Computed values

| crystal | theory | remark | result | lab value |
|---|---|---|---|---|
| cubic Pt(111) on cubic CdTe(111)B, lattice match 3 | r2SCAN+rVV10 with HSE06 band edges | this method failed a lab check: a barrier's change between two metals on one substrate | electron barrier 0.289 eV; hole barrier 1.00 eV | Pt on CdTe: Schottky barrier for electrons = 0.89 eV (300 K, n-type), Schottky barrier for holes = 1.03 eV |
| interface between Mo(110) and wurtzite-type BeO(10−10) | r2SCAN+rVV10 with HSE06 band edges | - | electron barrier 5.09 eV | - |
| cubic NdCd(110) on cubic ZnS(110) | r2SCAN+rVV10 with HSE06 band edges | this method failed a lab check: a barrier's change between two metals on one substrate; 4f levels left out | electron barrier 1.05 eV; hole barrier 2.35 eV | - |
| monoclinic Pt6Si5(001) on cubic Ar(111) | r2SCAN+rVV10 with HSE06 band edges | this method failed a lab check: a barrier's change between two metals on one substrate | electron barrier 4.25 eV; hole barrier 6.16 eV | - |
| orthorhombic NiSb2(010) on rhombohedral InF3(01-12) | r2SCAN+rVV10 with HSE06 band edges | this method failed a lab check: a barrier's change between two metals on one substrate | electron barrier 0.991 eV; hole barrier 5.45 eV | - |
| hexagonal La(0001) on hexagonal AlN(0001)A, lattice match 3 | r2SCAN+rVV10 with HSE06 band edges | this method failed a lab check: a barrier's change between two metals on one substrate | electron barrier 3.08 eV; hole barrier 2.56 eV | - |
| P63/mmc TaS2(0001) on P63mc GaN(0001)A, fit 2 | r2SCAN+rVV10 with HSE06 band edges | this method failed a lab check: a barrier's change between two metals on one substrate | electron barrier 0.562 eV; hole barrier 2.64 eV | - |
| cubic HoRh(110) on tetragonal ZnSiAs2(110) | r2SCAN+rVV10 with HSE06 band edges | this method failed a lab check: a barrier's change between two metals on one substrate; 4f levels left out | electron barrier 0.813 eV; hole barrier 0.881 eV | - |